| formula | method | R(Zr-P_LG) in the reactant, LG = leaving group [angstrom] | cumulative Wiberg-Mayer bond order of the leaving ligand to the remaining fragment | inverse compliance constant of the breaking bond [N/m] | net Bader charge on the leaving group in the reactant [e] | electronic dissociation energy to unrelaxed fragments [kJ/mol] |
|---|---|---|---|---|---|---|
| gas-phase reaction ZrCl4(PH3) → ZrCl4 + PH3 | PBE0-D3(BJ) | 2.874 | 0.35 | 47 | 0.09 | 75 |